DFT results

PBE0-D3(BJ)//ωB97X-D3(BJ) gives the gas-phase dissociation Be(OH) → Be + OH (remark: not checked against measurements) a D_0 of 4.66 eV.

r2SCAN-D4//ωB97X-D3(BJ) gives the removal of NCO from gaseous SnCl3(NCO) to leave SnCl3 (remark: not checked against measurements) a D_0 of 3.29 eV.

PBE0-D3(BJ)//ωB97X-D3(BJ) predicts that the removal of O2CH from gaseous Mo(O2CH)2 to leave Mo(O2CH) (remark: not checked against measurements) has a D_0 of 5.26 eV.

B2GP-PLYP-D3(BJ)//ωB97X-D3(BJ) predicts that the removal of OH from gaseous SiCl(OH)2 to leave SiCl(OH) (remark: not checked against measurements) has a D_0 of 3.45 eV.

B2GP-PLYP-D3(BJ)//ωB97X-D3(BJ) predicts that the vapor-phase elimination of atomic Cl from RuOCl3 to give RuOCl2 (remark: not checked against measurements; a ground state's spin is unsure) has a D_0 of 2.30 eV.

PBE0-D3(BJ)//ωB97X-D3(BJ) predicts that the gas-phase dissociation HNEt2 → CH3CHNHCH2CH3 + H (parent molecule: diethylamine) (remark: not checked against measurements) has a D_0 of 3.68 eV.

B2GP-PLYP-D3(BJ)//ωB97X-D3(BJ) gives the gas-phase dissociation TaCl5(NCMe) → TaCl4(NCMe) + Cl (NCMe: acetonitrile) (remark: not checked against measurements) a D_0 of 3.70 eV.

PBE0-D3(BJ)//ωB97X-D3(BJ) gives the removal of CO from gaseous Pd(CO)4 to leave Pd(CO)3 (remark: not checked against measurements) a D_0 of 0.48 eV.

PBE0-D3(BJ)//ωB97X-D3(BJ) gives the gas-phase dissociation Hdmae → NMe2 + CH2CH2OH (parent molecule: 2-dimethylaminoethanol) (remark: not checked against measurements) a D_0 of 3.24 eV.

ωB97M-V//ωB97X-D3(BJ) gives the vapor-phase elimination of atomic Br from MoBr(CO)3 to give Mo(CO)3 (remark: not checked against measurements) a D_0 of 3.12 eV.

B2GP-PLYP-D3(BJ)//ωB97X-D3(BJ) predicts that the gas-phase dissociation Ir(EtCp)2 → Ir(EtCp) + EtCp (remark: not checked against measurements) has a D_0 of 4.94 eV.

r2SCAN-D4//ωB97X-D3(BJ) gives the vapor-phase elimination of atomic I from MnI3 to give MnI2 (remark: not checked against measurements) a D_0 of 1.01 eV.

ωB97M-V//ωB97X-D3(BJ) predicts that the gas-phase dissociation SiCl3(OSiMe3) → SiCl2(OSiMe3) + Cl (remark: not checked against measurements) has a D_0 of 4.91 eV.

r2SCAN-D4//ωB97X-D3(BJ) gives the gas-phase dissociation GaHCl2 → GaHCl + Cl (remark: not checked against measurements) a D_0 of 4.29 eV.

CCSD(T)//ωB97X-D3(BJ) predicts that the vapor-phase elimination of atomic O from HfO2 to give HfO (remark: not checked against measurements) has a D_0 of 5.31 eV.

PBE0-D3(BJ)//ωB97X-D3(BJ) gives the gas-phase dissociation WEtCl5 → WCl5 + C2H5 (remark: not checked against measurements) a D_0 of 0.91 eV.

r2SCAN-D4//ωB97X-D3(BJ) predicts that the vapor-phase elimination of atomic Br from RuCl3Br to give RuCl3 (remark: not checked against measurements; a ground state's spin is unsure) has a D_0 of 2.16 eV.

PBE0-D3(BJ)//ωB97X-D3(BJ) predicts that the gas-phase dissociation Bi(OMe)2 → Bi(OMe) + OCH3 (remark: not checked against measurements) has a D_0 of 2.06 eV.

B2GP-PLYP-D3(BJ)//ωB97X-D3(BJ) gives the vapor-phase elimination of atomic F from CuF2 to give CuF (remark: not checked against measurements) a D_0 of 3.29 eV.

ωB97M-V//ωB97X-D3(BJ) gives the gas-phase dissociation MoCl4(NMe2) → MoCl4 + NMe2 (remark: not checked against measurements) a D_0 of 1.64 eV.

B2GP-PLYP-D3(BJ)//ωB97X-D3(BJ) gives the gas-phase dissociation ScH(OMe)2 → ScH(OMe) + OCH3 (remark: not checked against measurements) a D_0 of 5.15 eV.

ωB97M-V//ωB97X-D3(BJ) gives the gas-phase dissociation SiH3(SMe) → SiH2(SMe) + H (remark: not checked against measurements) a D_0 of 3.82 eV.

ωB97M-V//ωB97X-D3(BJ) gives the gas-phase dissociation BCl(PH3) → B(PH3) + Cl (remark: not checked against measurements; a ground state's spin is unsure; the neutral has a lower form) a D_0 of 4.97 eV.

B2GP-PLYP-D3(BJ)//ωB97X-D3(BJ) predicts that the gas-phase dissociation ZrCl2(NMe2) → ZrCl(NMe2) + Cl (remark: not checked against measurements; a ground state's spin is unsure) has a D_0 of 5.49 eV.

PBE0-D3(BJ)//ωB97X-D3(BJ) predicts that the vapor-phase elimination of atomic Cl from WCl3(NH2) to give WCl2(NH2) (remark: not checked against measurements) has a D_0 of 3.76 eV.

ωB97M-V//ωB97X-D3(BJ) gives the removal of NiPr2 from gaseous SnH3(NiPr2) to leave SnH3 (remark: not checked against measurements) a D_0 of 2.50 eV.

PBE0-D3(BJ)//ωB97X-D3(BJ) gives the gas-phase dissociation HfF4(NH3) → HfF4 + NH3 (remark: not checked against measurements) a D_0 of 0.98 eV.

PBE0-D3(BJ)//ωB97X-D3(BJ) predicts that the gas-phase dissociation MoO2Cl2(NMe3) → MoO2Cl(NMe3) + Cl (remark: not checked against measurements) has a D_0 of 3.28 eV.

B2GP-PLYP-D3(BJ)//ωB97X-D3(BJ) gives the gas-phase dissociation MoCl3(PMe3)2 → MoCl2(PMe3)2 + Cl (remark: not checked against measurements; a ground state's spin is unsure) a D_0 of 3.70 eV.

ωB97M-V//ωB97X-D3(BJ) predicts that the gas-phase dissociation SiH3(hfac) → SiH2(hfac) + H (hfac: hexafluoroacetylacetonato) (remark: not checked against measurements) has a D_0 of 1.68 eV.

ωB97M-V//ωB97X-D3(BJ) gives the gas-phase dissociation TaCl4(StBu) → TaCl3(StBu) + Cl (remark: not checked against measurements) a D_0 of 3.37 eV.

ωB97M-V//ωB97X-D3(BJ) gives the gas-phase dissociation AlCl2(OSiMe3) → AlCl(OSiMe3) + Cl (remark: not checked against measurements) a D_0 of 5.12 eV.